trigonal InBN2 in P3m1 was studied in WC, where its computed smallest direct gap equals 0.817 eV.